First-principles data

* CH3OH* dissociation to CH3* + OH* on Rh(211) with 1.7 acac/nm² preadsorbed, 1.78 nm² cell, acac: acetylacetonate: rev-vdW-DF2 C–O distance in the transition state, breaking bond 1.89 Å, magnitude of the TS imaginary frequency with the slab atoms held fixed 533 cm-1, net charge on the adsorbate at the saddle point (Bader partitioning) -0.12 e, ΔE_ZPE‡ for the forward reaction -0.13 eV
* the reaction CH3OH* → CH3* + OH* on Ru(0001) precovered with 1.3 cod per nm², 1.59 nm² cell, cod: 1,5-cyclooctadiene: rev-vdW-DF2 C–O distance in the transition state, breaking bond 2.20 Å, magnitude of the TS imaginary frequency with the slab atoms held fixed 384 cm-1, net charge on the adsorbate at the saddle point (Bader partitioning) -0.40 e, ΔE_ZPE‡ for the forward reaction -0.17 eV